Computed values

Ir₈Cu(100) surface (space group #139), 4.0 Å thick layer by PET-MAD-S 1.6 (machine-learned potential) -> E_surf 2.88 J/m²
ZnVO₃(010) surface (space group #63), 20.3 Å thick layer by BEEF-vdW (remark: doubtful: it includes the strain energy of another functional's geometry) -> E_surf 0.75 J/m²
CsMgBi(100) surface (space group #129), 7.5 Å thick layer by PET-MAD-S 1.6 (machine-learned potential) -> E_surf 0.37 J/m²
In₂Al₃P₂As₃(100) surface (space group #5), 18.2 Å thick layer by vdW-DF (remark: doubtful: it includes the strain energy of another functional's geometry) -> E_surf 0.90 J/m²
rock-salt ZrN (space group Fm-3m), (110) surface, 9.7 Å film by r²SCAN -> E_surf 2.75 J/m²
Cd₂STe(010) surface (space group #26), 15.0 Å thick layer by HSE06 -> E_surf 0.25 J/m²
Hf2Ti3Ge4 (space group P21/c), (010) surface, 6.8 Å film by r²SCAN+SOC (remark: doubtful: it includes the strain energy of another functional's geometry) -> E_surf 2.19 J/m²
Bi₂Ti₂O₇(110) surface (space group #12), 5.6 Å thick layer by r²SCAN -> E_surf 0.75 J/m²